First-principles data

GaAl3BP5 (space group Cm), +2% uniaxial strain parallel to [001] | HSE06 | computed direct gap Eg,dir: 1.872 eV | energy difference ΔE with respect to the unstrained lattice: 2.852 meV/atom | uniaxial stress (tension positive): 2.537 GPa
Ba2ZnAsBi (space group P21/m), ε_biax = -3% in the (010) plane, all other strains zero | PBEsol (remark: doubtful: the gap is so narrow that the bands may be crossed or inverted) | computed direct gap Eg,dir: 0.020 eV
Ti5Pt3Ni2Ge5 (space group C2), at 5 GPa | HSE06 | computed direct gap Eg,dir: 1.290 eV
C3H6Cl6Si3 (space group P-1) | rev-vdW-DF2 | computed direct gap Eg,dir: 5.368 eV
Mg2YTaO6 (magnesium yttrium tantalum oxide) (space group R3) | HSE06 | computed direct gap Eg,dir: 6.194 eV
ordered Hg0.5Zn0.5Se (space group Pmc21) | HSE06 | computed direct gap Eg,dir: 0.934 eV | mh* (harmonic average over directions): 0.209 m_e
Cu6TaVTe8 (copper tantalum vanadium telluride) (space group P-4m2) | HSE06 | computed direct gap Eg,dir: 1.621 eV | mh* (harmonic average over directions): 0.421 m_e
brookite TiO2 (space group Pbca), +1.8% [001]/[100] shear strain | RS-DDH | computed direct gap Eg,dir: 3.688 eV [lab value: unstrained TiO2 (brookite, Pbca): band gap = 3.2 eV (approximate)]
PbSnS2 (space group Amm2), -1% biaxial strain in the (001) plane | r2SCAN+rVV10 (remark: doubtful: the k-points may have missed a band edge, or a crossing of bands) | computed direct gap Eg,dir: 1.284 eV
CuAuAl2Se4 (copper gold aluminum selenide) (space group I-4), 2 GPa | HSE06 | computed direct gap Eg,dir: 1.891 eV
Mg2PbSnTe4 (space group P2/m) | TASK | computed direct gap Eg,dir: 0.866 eV
ordered TaGaOBr0.5Cl3.5 (space group P1) | vdW-DF2 | computed direct gap Eg,dir: 1.836 eV
LuHI2 (space group P63/mmc) | HLE17 | computed direct gap Eg,dir: 4.372 eV
ordered Cd0.2Zn0.8Se0.8Te0.2 (space group R3m), -1% equibiaxial strain in (0001) | HSE06 | computed direct gap Eg,dir: 0.633 eV | energy difference ΔE with respect to the unstrained lattice: 1.947 meV/atom | average in-plane stress (σxx + σyy)/2 (tensile > 0): -1.113 GPa
C6H8O4 (space group P-1) | HSE06+D3 | computed direct gap Eg,dir: 4.831 eV | mh* (harmonic average over directions): 3.423 m_e
FeGe2C6P6 (space group P-3), with the lattice vectors of FePb2C6P6 | HSE06 | computed direct gap Eg,dir: 1.719 eV